| formula | functional | remark | result |
|---|---|---|---|
| ZnSnAs2 (100) [I-42d]/MgSiAs2 (001) [I-42d] junction | HSE06 | not checked against measurements | valence band offset of ZnSnAs2 with respect to MgSiAs2 0.42 eV; conduction band offset of ZnSnAs2 with respect to MgSiAs2 -0.67 eV |
| InGaSb2–amorphous Hf0.7Si0.3O2 interface | dielectric-dependent PBE0 | a learned potential made the glass; this method failed its lab check | calculated insulator band gap 6.901 eV |
| Pb (100) [Fm-3m]/Hf3Ge2 (100) [P4/mbm] stack | r2SCAN+rVV10 | - | work of separation (WoS) 2.23 J/m^2; smallest cross-interface atomic separation 2.87 Å; V_CPD 0.42 eV |
| HfSiS (001) [P4/nmm]/NbRu (101) [P4/mmm] stack | r2SCAN+rVV10 | - | work of separation (WoS) 1.98 J/m^2; smallest cross-interface atomic separation 2.40 Å; V_CPD 0.21 eV |